Calculated properties

crystal & space group & system & method & result \\
\hline
Ge$_7$C & Amm2, no. 38 & - & r2SCAN & average volume per atom 20.0 Å³/atom \\
cubic BaTiO$_3$ & Pm$\bar{3}$m, no. 221 & biaxially strained by +2.4% in the (111) plane & PBE & strain energy 15.55 meV/atom; average in-plane normal stress (+ tensile, − compressive) 7.952 GPa \\